Within DD-PBE0 on HSE06 geometries, Cu on Ti's site in rutile TiO2 (P42/mnm) (charge -1, spin 1, about D2h symmetry, nucleus: Ti with 6 O at 1.92 to 2.04 Å, 3.52 Å from the atom with the most spin, mean of 4 alike) (remark: not checked against measurements) is found to have a ⁴⁷Ti quadrupolar coupling constant of -15.0 MHz.